When LaIr$_3$Al$_2$ (space group #191) is calculated with r2SCAN, the lightness (L*) is 81, the CIELAB a* is -2, the CIELAB yellow-blue coordinate b* is 4 and the C* is 4.
When CH3NH3InI3 (space group Pm) is calculated with r²SCAN+rVV10, the lightness (L*) is 41, the CIELAB a* is 1, the CIELAB yellow-blue coordinate b* is -7 and the C* is 7.
When Mg$_2$RuGe (space group #194) is calculated with r2SCAN, the lightness (L*) is 75, the CIELAB a* is 0.00, the CIELAB yellow-blue coordinate b* is 7 and the C* is 7.
We ran r²SCAN+rVV10 on sulphotsumoite (Bi$_3$Te$_2$S) and found that its lightness (L*) is 81, its CIELAB a* is -2, its CIELAB yellow-blue coordinate b* is -6 and its C* is 6.